Relaxed structures from a DFT study of interstitial N near the interface of HfO2/SiO2 on Si(001) (model 2)

They can include metastable forms and reference structures, such as a clean host or a free molecule. Learned potentials proposed many of the starting structures, and made any amorphous part.

A periodic cell (H4Hf33NO130Si122, charge +1), relaxed in r2SCAN:
290
Lattice="10.8885 0 0 0 10.8885 0 -0.2638 -0.329 39.0348" pbc="T T T"
O 7.936 7.985 0.199
O 2.728 8.07 0.254
O 2.642 2.577 0.358
Si 9.003 9.18 0.544
Si 7.327 1.629 0.621
Si 1.638 6.896 0.585
Si 1.554 1.421 0.731
Si 8.951 3.441 0.703
Si 6.822 6.878 0.669
Si 3.833 9.195 0.717
Si 3.723 3.714 0.789
Si 10.76 8.026 1.73
Si 5.444 2.523 1.852
Si 8.011 5.236 1.906
Si 10.747 2.536 1.952
Si 2.658 10.725 2.032
Si 8.072 10.764 2.035
Si 2.599 5.316 2.067
Si 5.349 8.036 2.072
Si 9.445 6.639 3.19
Si 4.073 1.205 3.303
Si 1.187 3.943 3.333
Si 6.675 3.919 3.316
Si 1.202 9.341 3.252
Si 9.497 1.152 3.381
Si 4.004 6.634 3.394
Si 6.682 9.434 3.386
Si 2.643 2.576 4.632
Si 8.097 8.002 4.626
Si 8.076 2.556 4.662
Si 5.346 5.254 4.726
Si 10.743 5.316 4.677
Si 2.584 8.012 4.661
Si 10.823 10.679 4.721
Si 5.332 10.756 4.759
Si 1.306 1.193 6.014
Si 9.41 3.929 6.034
Si 1.246 6.649 6.03
Si 6.729 6.646 6.014
Si 3.945 9.364 6.045
Si 6.724 1.224 6.06
Si 3.969 3.914 6.062
Si 9.43 9.34 6.051
Si 5.361 2.574 7.423
Si 10.809 2.557 7.363
Si 2.608 5.295 7.404
Si 8.061 5.29 7.404
Si 5.338 7.992 7.377
Si 10.792 7.991 7.418
Si 2.618 10.731 7.422
Si 8.068 10.723 7.404
Si 9.442 1.209 8.739
Si 1.256 3.921 8.747
Si 6.699 9.345 8.742
Si 4.002 1.195 8.751
Si 6.715 3.946 8.787
Si 9.424 6.634 8.764
Si 3.978 6.651 8.769
Si 1.254 9.361 8.775
Si 2.647 2.571 10.088
Si 8.122 2.595 10.129
Si 5.34 5.299 10.145
Si 10.769 5.264 10.119
Si 8.061 7.992 10.122
Si 5.349 10.708 10.1
Si 10.746 10.7 10.115
Si 2.625 8.017 10.155
Si 1.254 1.195 11.371
Si 6.748 1.183 11.395
Si 3.999 3.909 11.486
Si 1.215 6.633 11.465
Si 6.716 6.649 11.508
Si 9.386 9.346 11.515
Si 4.007 9.385 11.513
Si 9.457 3.951 11.566
Si 2.575 -0.104 12.777
Si 0.007 2.527 12.82
Si 5.428 2.509 12.774
Si 2.59 5.282 12.8
Si 8.036 5.303 12.942
Si 5.407 8.047 12.884
Si 10.729 7.954 12.874
Si 8.022 10.751 12.851
Si 9.48 1.191 14.126
Si 3.956 1.264 14.104
Si 3.991 6.635 14.105
Si 1.248 9.373 14.107
Si 1.361 3.856 14.238
Si 6.711 3.823 14.254
Si 6.655 9.492 14.333
Si 9.334 6.699 14.373
Si 4.947 4.913 15.339
Si 3.38 3.13 15.45
Si 10.528 4.932 15.396
Si 2.794 8.178 15.384
Si 10.64 10.551 15.459
Si 8.361 2.662 15.557
Si 4.864 10.553 15.562
Si 8.27 8.472 15.716
O 9.409 3.862 15.913
O 3.86 9.305 15.915
O 9.519 9.482 16.028
H 0.402 0.302 16.635
O 0.445 5.331 16.729
O 2.068 7.474 16.653
H 5.251 5.266 16.755
O 8.033 1.886 16.949
O 5.041 0.416 17.003
O 3.786 2.726 17.014
O 7.549 8.322 17.192
Si 1.179 6.475 17.544
Si 4.637 1.696 17.933
O 0.002 7.344 18.22
Si 7.594 1.457 18.457
O 2.138 5.635 18.548
O 7.542 10.709 18.514
O 6.076 2.077 18.618
Si 7.571 9.098 18.63
O 3.88 7.454 19.095
O 3.577 1.497 19.168
O 8.901 8.625 19.429
O 4.193 9.979 19.425
O 6.331 8.515 19.526
O 8.647 2.022 19.553
Si 10.339 7.899 19.622
Si 3.075 6.193 19.726
Si 4.758 8.549 19.899
Si 3.637 0.335 20.263
O 4.192 5.176 20.254
O 0.58 8.771 20.308
O 10.463 3.804 20.575
O 9.954 6.595 20.578
Si 9.649 2.394 20.813
O 6.8 5.79 20.784
O 2.024 6.565 20.932
O 2.227 -0.128 20.965
O 10.736 1.151 21.003
Si 5.427 5.113 21.297
O 4.577 0.702 21.51
O 4.256 8.374 21.451
O 5.577 3.561 21.68
Hf 8.266 6.696 21.731
Hf 1.957 8.511 21.742
O 6.985 10.475 21.737
Hf 0.255 5.237 21.832
Si 1.015 0.543 21.934
O 8.775 2.44 22.189
O 9.112 8.648 22.243
Si 5.692 0.226 22.536
O 6.827 7.959 22.649
Si 7.707 9.358 22.68
O 0.672 10.018 22.706
O 9.212 5.431 22.837
O 5.086 5.76 22.807
O 1.674 1.579 22.939
O 0.573 7.358 22.987
O 0.014 3.702 23.066
O 2.052 5.021 23.135
O 6.095 1.495 23.476
Hf 5.422 3.529 23.618
Hf 4.925 7.726 23.634
O 2.92 8.198 23.55
O 5.387 9.987 23.694
Hf 9.133 3.323 23.926
Hf 10.379 8.861 24.044
Hf 1.636 3.191 24.132
O 8.127 10.04 24.09
O 3.7 2.793 24.32
O 7.215 3.986 24.278
Hf 1.968 6.558 24.481
O 8.957 7.711 24.977
Hf 6.702 0.38 25.24
O -0.108 2.407 25.215
O 3.825 6.535 25.188
O 8.285 1.854 25.276
O 6.154 7.509 25.286
O 0.656 5.214 25.354
O 0.084 10.246 25.431
O 0.664 7.82 25.631
O 5.234 4.359 25.86
O 9.109 4.469 25.926
Hf 9.977 6.327 26.123
O 5.847 1.939 26.16
O 2.067 3.34 26.154
Hf 9.828 0.827 26.293
Hf 3.943 2.727 26.417
Hf 7.189 3.587 26.398
Hf 7.523 8.547 26.439
O 5.728 10.024 26.456
O 8.237 10.473 26.557
Hf 5.182 6.278 26.755
Hf 0.24 3.703 27.028
O 3.119 8.769 27.242
Hf 1.219 9.409 27.156
O 3.361 0.951 27.266
O 6.858 5.219 27.538
O 8.976 7.535 27.484
O 9.753 2.314 27.694
O 6.29 7.756 27.837
O 0.094 0.046 27.894
O -0.162 5.539 27.869
Hf 4.515 10.108 28.141
O 7.26 2.78 28.308
O 3.896 3.478 28.328
O 3.85 6.183 28.259
O 1.135 2.718 28.538
O 0.767 8.002 28.485
O 6.492 10.106 29.082
Hf 2.912 1.866 29.171
O 2.353 10.039 29.216
Hf 9.95 7.098 29.292
Hf 2.745 7.7 29.274
Hf 10.537 1.37 29.446
O 4.625 0.818 29.456
Hf 7.186 4.477 29.517
Hf 6.622 1.258 29.578
O 8.638 0.761 29.667
O 4.483 8.596 29.658
O 8.895 5.416 29.755
Hf 6.433 8.105 29.865
Hf 4.15 4.768 30.004
O 5.953 6.018 30.001
O 8.577 8.412 30.065
O 5.668 3.188 30.266
O 1.526 1.24 30.502
O 2.731 6.023 30.533
O 2.919 3.265 30.816
O 10.532 10.449 30.805
O 10.513 2.837 31.043
O -0.152 6.422 31.012
O 1.832 8.208 31.092
Hf 1.652 10.171 31.177
Hf 8.552 10.285 31.235
O 7.863 3.781 31.379
O 6.998 1.087 31.522
Hf 9.71 4.704 31.583
O 6.818 9.146 31.67
Hf 1.402 2.728 32.017
O 4.962 4.736 32.149
O 3.382 10.334 32.129
Hf 6.165 2.876 32.312
Hf 1.558 6.52 32.261
O 0.809 4.574 32.503
O 5.382 7.416 32.632
O 1.158 0.734 32.916
O 4.672 1.619 32.882
Si 6.241 8.7 33.127
Si 4.745 5.999 33.176
O 8.881 10.338 33.214
Si 4.289 0.112 33.254
O 9.005 5.386 33.285
O 3.179 6.229 33.382
O 0.582 7.603 33.597
O 5.414 9.949 33.745
O 6.576 3.323 34.184
O 7.46 8.395 34.16
O 1.541 2.63 34.408
Si 1.559 0.95 34.453
O 5.6 5.757 34.514
Si 8.576 9.535 34.588
N 3.203 0.346 34.685
Si 9.229 5.17 34.858
O 10.163 3.831 35.033
Si 0.044 7.654 35.101
Si 6.398 4.537 35.212
O 9.939 8.929 35.239
O 10.031 6.383 35.534
O 0.646 0.417 35.648
Si 0.77 3.589 35.557
O 7.866 5.002 35.701
O 1.625 4.912 35.765
O 7.909 10.406 35.804
O 3.619 0.271 35.889
O 1.34 7.558 36.112
O 5.489 4.234 36.516
Si 1.935 6.18 36.743
O 0.706 2.68 36.895
O 3.552 6.185 36.928
Si 0.179 1.15 37.032
O 9.469 1.116 37.149
Si 8.314 -0.018 37.291
Si 4.68 5.178 37.54
O 7.072 0.659 38.114
O 1.148 5.883 38.15
O 8.961 9.646 38.166
O 0.818 0.451 38.334
H 9.067 3.52 38.361
O 5.751 6.052 38.384
O 3.91 4.122 38.47
H 4.197 9.458 38.544

A periodic cell (H4Hf33NO130Si122, charge +1), relaxed in r2SCAN:
290
Lattice="10.8885 0 0 0 10.8885 0 -0.2638 -0.329 39.0348" pbc="T T T"
O 7.936 7.964 0.209
O 2.719 8.057 0.263
O 2.653 2.55 0.356
Si 9.005 9.159 0.543
Si 7.332 1.607 0.613
Si 1.635 6.876 0.583
Si 1.557 1.4 0.725
Si 8.954 3.424 0.695
Si 6.823 6.857 0.674
Si 3.83 9.176 0.722
Si 3.732 3.694 0.777
Si 10.761 8.007 1.735
Si 5.449 2.504 1.851
Si 10.751 2.521 1.945
Si 8.015 5.215 1.908
Si 2.659 10.709 2.037
Si 8.076 10.747 2.034
Si 2.606 5.296 2.06
Si 5.349 8.019 2.075
Si 9.446 6.621 3.191
Si 4.076 1.189 3.303
Si 1.191 3.927 3.327
Si 6.677 3.901 3.316
Si 1.202 9.324 3.254
Si 9.5 1.138 3.377
Si 4.005 6.616 3.393
Si 6.685 9.419 3.385
Si 2.646 2.561 4.632
Si 8.098 7.987 4.627
Si 8.08 2.54 4.663
Si 5.349 5.238 4.726
Si 10.748 5.299 4.676
Si 2.586 7.996 4.662
Si 10.824 10.665 4.722
Si 5.335 10.741 4.761
Si 1.307 1.18 6.014
Si 9.413 3.916 6.033
Si 1.248 6.635 6.032
Si 6.73 6.632 6.015
Si 3.947 9.35 6.045
Si 6.726 1.21 6.062
Si 3.97 3.9 6.062
Si 9.431 9.326 6.051
Si 10.811 2.544 7.366
Si 5.362 2.561 7.425
Si 2.61 5.282 7.406
Si 8.064 5.277 7.405
Si 5.339 7.979 7.379
Si 10.793 7.978 7.42
Si 2.62 10.718 7.423
Si 8.07 10.71 7.407
Si 9.443 1.198 8.741
Si 1.256 3.91 8.749
Si 6.7 9.334 8.744
Si 4.003 1.183 8.752
Si 6.717 3.935 8.788
Si 3.978 6.639 8.772
Si 9.424 6.623 8.766
Si 1.255 9.349 8.777
Si 2.648 2.561 10.091
Si 8.123 2.585 10.132
Si 5.342 5.289 10.149
Si 10.77 5.254 10.123
Si 8.061 7.982 10.126
Si 5.35 10.698 10.104
Si 10.748 10.69 10.119
Si 2.625 8.007 10.159
Si 1.254 1.188 11.375
Si 6.747 1.174 11.399
Si 4 3.9 11.489
Si 1.215 6.624 11.469
Si 6.716 6.641 11.513
Si 9.385 9.338 11.518
Si 4.007 9.376 11.515
Si 9.457 3.942 11.569
Si 0.007 2.52 12.826
Si 5.428 2.501 12.779
Si 2.591 5.274 12.804
Si 2.576 10.777 12.781
Si 8.037 5.297 12.947
Si 10.728 7.947 12.879
Si 5.406 8.04 12.891
Si 8.022 10.744 12.857
Si 9.479 1.185 14.131
Si 3.956 1.257 14.109
Si 3.99 6.628 14.112
Si 1.248 9.367 14.109
Si 1.362 3.849 14.243
Si 6.711 3.818 14.257
Si 6.652 9.487 14.337
Si 9.333 6.695 14.379
Si 4.948 4.907 15.345
Si 10.53 4.929 15.404
Si 2.789 8.172 15.392
Si 3.381 3.124 15.457
Si 10.641 10.545 15.464
Si 8.36 2.658 15.564
Si 4.861 10.549 15.573
Si 8.267 8.469 15.725
O 9.41 3.858 15.912
O 3.858 9.298 15.915
O 9.52 9.475 16.027
H 0.404 0.295 16.638
O 0.448 5.328 16.734
O 2.056 7.473 16.656
H 5.255 5.261 16.76
O 5.03 0.413 17.01
O 8.028 1.886 16.953
O 3.78 2.719 17.019
O 7.542 8.326 17.195
Si 1.173 6.476 17.557
Si 4.631 1.693 17.947
O -0.009 7.34 18.225
Si 7.591 1.459 18.466
O 7.535 10.712 18.512
O 6.071 2.079 18.619
O 2.137 5.641 18.556
Si 7.564 9.101 18.637
O 3.865 7.471 19.103
O 3.571 1.501 19.18
O 8.899 8.635 19.423
O 4.195 9.991 19.437
O 6.322 8.517 19.524
O 8.643 2.029 19.557
Si 10.331 7.902 19.631
Si 3.067 6.208 19.739
Si 4.751 8.558 19.913
Si 3.628 0.34 20.28
O 4.188 5.194 20.264
O 0.576 8.776 20.307
O 10.454 3.819 20.575
O 9.941 6.601 20.584
Si 9.645 2.409 20.82
O 6.794 5.814 20.788
O 2.011 6.574 20.94
O 2.215 -0.123 20.972
O 10.731 1.164 21.005
Si 5.425 5.134 21.305
O 4.565 0.707 21.527
O 4.256 8.381 21.463
O 5.58 3.579 21.676
O 6.97 10.466 21.719
Hf 0.25 5.25 21.844
Hf 8.262 6.701 21.753
Hf 1.937 8.52 21.763
Si 1.003 0.551 21.942
O 8.769 2.455 22.192
O 9.109 8.641 22.234
Si 5.697 0.232 22.537
O 6.831 7.971 22.682
Si 7.716 9.372 22.673
O 0.653 10.027 22.711
O 5.088 5.776 22.817
O 1.667 1.582 22.945
O 9.219 5.442 22.856
O 0.563 7.376 22.998
O 0.014 3.701 23.06
O 2.039 5.041 23.145
O 6.116 1.503 23.462
Hf 5.433 3.526 23.616
O 2.919 8.213 23.56
Hf 4.922 7.731 23.656
O 5.41 10.002 23.712
Hf 9.138 3.331 23.936
O 8.184 10.095 24.045
Hf 1.635 3.202 24.13
Hf 10.351 8.887 24.07
O 3.697 2.798 24.291
O 7.224 3.997 24.27
Hf 1.951 6.576 24.495
O 8.936 7.752 25.031
Hf 6.722 0.38 25.233
O -0.111 2.42 25.222
O 3.817 6.546 25.191
O 8.288 1.864 25.284
O 6.143 7.526 25.326
O 0.639 5.234 25.364
O 0.088 10.268 25.443
O 0.643 7.835 25.636
O 5.233 4.368 25.832
O 9.103 4.486 25.934
O 5.851 1.947 26.124
O 2.069 3.354 26.144
Hf 9.965 6.349 26.156
Hf 9.827 0.841 26.313
Hf 3.947 2.721 26.384
Hf 7.182 3.602 26.391
Hf 7.484 8.552 26.522
O 5.738 10.043 26.474
O 8.242 10.468 26.549
Hf 5.163 6.281 26.769
Hf 0.235 3.712 27.026
O 3.111 8.771 27.239
Hf 1.206 9.421 27.173
O 3.37 0.951 27.254
O 6.84 5.227 27.536
O 8.932 7.511 27.545
O 9.75 2.328 27.709
O 0.084 0.053 27.91
O -0.165 5.538 27.884
O 6.224 7.771 27.896
Hf 4.508 10.092 28.147
O 7.249 2.783 28.291
O 3.93 3.495 28.267
O 3.81 6.195 28.254
O 1.132 2.691 28.514
O 0.719 7.993 28.468
Hf 2.926 1.908 29.136
O 6.499 10.095 29.1
O 2.317 9.992 29.213
Hf 9.933 7.081 29.338
Hf 2.702 7.727 29.283
O 4.604 0.8 29.466
Hf 10.553 1.385 29.475
Hf 7.183 4.469 29.518
Hf 6.612 1.255 29.552
O 8.638 0.783 29.668
O 4.448 8.608 29.695
O 8.911 5.365 29.764
Hf 4.145 4.808 29.954
O 5.966 6.02 29.975
Hf 6.379 8.105 29.957
O 5.639 3.187 30.235
O 8.542 8.383 30.163
O 1.605 1.23 30.513
O 2.784 6.092 30.566
O 2.845 3.375 30.668
O 10.518 10.478 30.802
O -0.136 6.332 31.015
O 10.579 2.793 31.089
O 1.696 8.201 31.062
Hf 1.618 10.169 31.191
Hf 8.529 10.309 31.236
O 7.833 3.768 31.393
O 6.976 1.111 31.488
Hf 9.734 4.621 31.585
O 6.74 9.284 31.725
Hf 1.546 2.705 32.058
O 4.944 4.768 32.09
O 3.337 10.134 32.209
Hf 6.099 2.877 32.283
Hf 1.567 6.499 32.261
O 0.889 4.535 32.538
O 5.52 7.357 32.477
O 3.912 2.242 32.676
O 1.149 0.701 32.927
N 4.803 1.332 33.082
Si 4.776 6.021 33.109
Si 6.25 8.654 33.142
O 8.896 10.349 33.216
O 9.054 5.32 33.291
O 3.235 6.347 33.361
Si 4.094 -0.225 33.494
O 0.574 7.563 33.602
O 5.252 9.646 33.957
O 6.505 3.345 34.148
O 7.505 8.373 34.13
Si 1.607 0.862 34.463
O 1.608 2.551 34.465
O 5.633 5.809 34.462
Si 8.603 9.523 34.574
O 3.05 0.168 34.693
Si 9.26 5.114 34.863
O 10.201 3.783 35.056
Si 0.041 7.617 35.102
Si 6.391 4.568 35.17
O 9.948 8.901 35.243
O 10.034 6.344 35.547
Si 0.812 3.528 35.568
O 0.636 0.384 35.653
O 7.876 4.954 35.676
O 1.655 4.866 35.781
O 7.916 10.38 35.797
O 1.335 7.524 36.118
O 5.475 4.27 36.471
Si 1.93 6.149 36.745
O 0.722 2.644 36.926
Si 0.181 1.117 37.029
O 3.544 6.185 36.957
O 9.47 1.092 37.169
Si 8.318 -0.044 37.285
Si 4.678 5.172 37.533
O 7.069 0.628 38.109
O 1.141 5.857 38.156
O 8.959 9.618 38.164
O 0.825 0.416 38.336
H 9.068 3.51 38.355
O 5.752 6.03 38.393
O 3.934 4.084 38.453
H 4.193 9.439 38.549

A periodic cell (H4Hf33NO130Si122, charge +1), relaxed in r2SCAN:
290
Lattice="10.8885 0 0 0 10.8885 0 -0.2638 -0.329 39.0348" pbc="T T T"
O 7.933 7.991 0.205
O 2.731 8.069 0.26
O 2.64 2.588 0.354
Si 9.007 9.181 0.533
Si 7.339 1.627 0.594
Si 1.637 6.895 0.569
Si 1.546 1.426 0.677
Si 8.953 3.446 0.678
Si 6.812 6.886 0.652
Si 3.834 9.198 0.706
Si 3.724 3.718 0.784
Si 10.76 8.026 1.729
Si 5.448 2.516 1.841
Si 10.746 2.537 1.928
Si 8.006 5.237 1.887
Si 2.647 10.734 2.005
Si 8.072 10.768 2.028
Si 2.595 5.319 2.065
Si 5.346 8.042 2.071
Si 9.44 6.637 3.176
Si 1.202 9.348 3.239
Si 4.067 1.203 3.283
Si 1.182 3.94 3.317
Si 6.674 3.919 3.3
Si 9.497 1.159 3.366
Si 4.001 6.638 3.387
Si 6.683 9.438 3.377
Si 2.641 2.575 4.622
Si 8.095 8.002 4.62
Si 8.076 2.56 4.654
Si 5.346 5.255 4.716
Si 10.739 5.314 4.668
Si 2.582 8.019 4.656
Si 10.821 10.684 4.712
Si 5.327 10.759 4.75
Si 1.304 1.196 6.006
Si 6.72 1.227 6.05
Si 9.408 3.932 6.027
Si 6.726 6.647 6.006
Si 1.242 6.651 6.019
Si 9.429 9.343 6.041
Si 3.944 9.368 6.039
Si 3.966 3.916 6.051
Si 5.358 2.577 7.417
Si 10.808 2.559 7.359
Si 2.606 5.298 7.396
Si 8.06 5.293 7.401
Si 5.336 7.994 7.373
Si 10.789 7.993 7.413
Si 2.616 10.734 7.418
Si 8.065 10.726 7.397
Si 4 1.198 8.746
Si 9.439 1.211 8.733
Si 1.254 3.925 8.742
Si 6.698 9.348 8.737
Si 6.713 3.949 8.781
Si 9.421 6.638 8.76
Si 3.975 6.653 8.764
Si 1.253 9.362 8.769
Si 2.645 2.575 10.086
Si 8.12 2.597 10.127
Si 5.339 5.302 10.143
Si 10.767 5.268 10.117
Si 8.057 7.995 10.123
Si 5.347 10.712 10.098
Si 10.744 10.702 10.112
Si 2.622 8.019 10.153
Si 1.251 1.198 11.367
Si 6.745 1.187 11.394
Si 3.998 3.913 11.484
Si 1.213 6.636 11.464
Si 6.713 6.651 11.509
Si 4.005 9.388 11.509
Si 9.383 9.351 11.513
Si 9.455 3.954 11.563
Si 2.573 -0.101 12.777
Si 0.004 2.528 12.82
Si 5.427 2.513 12.776
Si 2.588 5.285 12.8
Si 8.035 5.307 12.944
Si 5.401 8.05 12.888
Si 10.726 7.958 12.876
Si 8.019 10.756 12.853
Si 9.477 1.195 14.127
Si 3.955 1.266 14.103
Si 3.985 6.638 14.111
Si 1.246 9.377 14.105
Si 1.363 3.854 14.234
Si 6.711 3.827 14.256
Si 6.652 9.495 14.332
Si 9.333 6.704 14.376
Si 4.947 4.917 15.343
Si 10.533 4.936 15.398
Si 2.785 8.181 15.395
Si 3.381 3.131 15.456
Si 10.64 10.555 15.461
Si 8.361 2.666 15.567
Si 4.861 10.557 15.569
Si 8.266 8.477 15.723
O 9.411 3.869 15.911
O 3.857 9.308 15.911
O 9.519 9.484 16.021
H 0.402 0.306 16.635
O 0.47 5.329 16.717
O 2.05 7.491 16.661
H 5.253 5.272 16.757
O 5.035 0.423 17.002
O 8.034 1.89 16.954
O 3.784 2.726 17.015
O 7.539 8.331 17.189
Si 1.18 6.474 17.558
Si 4.635 1.699 17.945
O -0.014 7.314 18.232
Si 7.595 1.461 18.468
O 2.155 5.637 18.544
O 7.534 10.714 18.509
O 6.076 2.084 18.615
Si 7.567 9.102 18.636
O 3.871 7.47 19.093
O 3.575 1.504 19.174
O 8.907 8.638 19.41
O 4.204 9.995 19.427
O 6.327 8.514 19.523
O 8.646 2.026 19.559
Si 10.33 7.891 19.635
Si 3.08 6.202 19.734
Si 4.753 8.559 19.904
Si 3.633 0.341 20.274
O 4.206 5.194 20.258
O 0.581 8.764 20.299
O 10.455 3.816 20.576
O 9.934 6.597 20.595
Si 9.647 2.406 20.826
O 6.807 5.781 20.811
O 2.02 6.565 20.931
O 2.219 -0.123 20.96
O 10.735 1.162 21.008
Si 5.425 5.119 21.322
O 4.568 0.709 21.522
O 4.247 8.384 21.451
O 5.553 3.566 21.704
O 6.968 10.473 21.728
Hf 8.264 6.686 21.774
Hf 1.948 8.512 21.752
Si 1.012 0.549 21.94
Hf 0.256 5.236 21.854
O 8.768 2.45 22.195
O 9.105 8.648 22.227
Si 5.687 0.228 22.544
O 6.824 7.965 22.661
Si 7.705 9.365 22.672
O 0.663 10.018 22.698
O 5.081 5.777 22.821
O 1.676 1.573 22.949
O 9.228 5.426 22.871
O 0.567 7.362 22.988
O 0.022 3.683 23.061
O 2.051 5.025 23.141
O 6.1 1.493 23.482
Hf 5.418 3.514 23.648
O 2.916 8.206 23.554
Hf 4.923 7.73 23.653
O 5.389 9.987 23.702
Hf 9.139 3.325 23.943
Hf 10.36 8.874 24.045
Hf 1.643 3.192 24.144
O 8.147 10.06 24.068
O 3.695 2.776 24.333
O 7.219 3.984 24.285
Hf 1.965 6.564 24.487
O 8.951 7.714 24.969
Hf 6.707 0.375 25.249
O -0.099 2.416 25.233
O 3.821 6.547 25.195
O 8.289 1.854 25.283
O 0.647 5.225 25.344
O 6.156 7.499 25.295
O 0.075 10.265 25.417
O 0.66 7.839 25.632
O 5.232 4.344 25.862
O 9.109 4.468 25.937
Hf 9.967 6.325 26.116
O 5.852 1.932 26.166
O 2.075 3.37 26.162
Hf 9.825 0.837 26.311
Hf 7.188 3.582 26.412
Hf 3.93 2.694 26.452
Hf 7.502 8.542 26.464
O 5.736 10.008 26.461
O 8.238 10.468 26.552
Hf 5.184 6.252 26.763
Hf 0.254 3.708 27.048
Hf 1.208 9.427 27.122
O 3.338 0.907 27.218
O 3.091 8.769 27.296
O 6.858 5.209 27.545
O 8.973 7.532 27.472
O 9.76 2.325 27.707
O 0.094 0.044 27.896
O -0.137 5.562 27.863
O 6.28 7.733 27.854
O 3.827 6.129 28.23
Hf 4.525 10.097 28.165
O 7.277 2.78 28.319
O 3.882 3.402 28.354
O 1.147 2.691 28.539
O 0.772 8.067 28.498
O 6.477 10.067 29.106
Hf 2.864 1.732 29.184
Hf 2.744 7.632 29.24
Hf 9.947 7.119 29.283
O 2.452 10.284 29.262
O 4.685 0.858 29.382
Hf 10.529 1.371 29.473
Hf 7.178 4.472 29.543
O 8.655 0.692 29.621
Hf 6.657 1.248 29.574
O 8.89 5.426 29.746
O 4.455 8.556 29.651
Hf 6.41 8.077 29.894
Hf 4.117 4.675 30.016
O 5.912 5.98 29.999
O 8.568 8.406 30.04
O 5.689 3.152 30.291
O 2.693 5.975 30.494
O 1.456 1.259 30.555
O 2.926 3.19 30.842
O 10.561 10.44 30.86
O -0.186 6.486 31.016
O 1.851 8.237 31.028
O 10.465 2.852 31.055
Hf 1.73 10.212 31.234
Hf 8.581 10.266 31.231
O 7.851 3.809 31.41
O 7.064 1.08 31.509
Hf 9.694 4.744 31.589
O 6.858 9.12 31.674
Hf 1.365 2.744 32.045
O 3.542 10.222 32.053
O 4.924 4.668 32.164
Hf 1.542 6.566 32.223
Hf 6.174 2.827 32.336
O 0.787 4.636 32.462
O 5.514 7.311 32.575
O 1.455 0.789 32.963
O 4.793 1.479 32.962
Si 4.738 5.968 33.142
Si 6.334 8.603 33.123
O 8.873 10.353 33.22
Si 4.374 -0.034 33.255
O 8.984 5.473 33.274
O 3.191 6.31 33.303
O 0.61 7.657 33.591
O 5.486 9.805 33.782
O 7.569 8.317 34.142
O 6.612 3.358 34.188
O 1.337 2.734 34.304
Si 1.802 1.076 34.544
O 5.487 5.733 34.541
O 3.28 -0.055 34.586
Si 8.606 9.53 34.58
Si 9.172 5.285 34.853
O 10.044 3.924 35.093
Si 0.07 7.717 35.092
Si 6.374 4.564 35.21
N 3.348 1.269 35.31
O 9.992 9.007 35.252
Si 0.672 3.642 35.515
O 10.013 6.476 35.522
O 0.724 0.428 35.58
O 1.565 4.947 35.74
O 7.8 5.157 35.686
O 7.877 10.352 35.803
O 1.352 7.588 36.122
O 5.512 4.229 36.544
Si 1.916 6.188 36.721
O 0.671 2.7 36.84
Si 0.208 1.145 36.938
O 3.533 6.168 36.918
O 9.495 1.076 37.078
Si 8.333 -0.036 37.257
Si 4.674 5.183 37.526
O 7.102 0.654 38.099
O 1.137 5.891 38.143
O 8.977 9.645 38.166
O 0.835 0.474 38.278
H 9.072 3.516 38.335
O 5.725 6.086 38.377
O 3.921 4.14 38.487
H 4.201 9.454 38.532
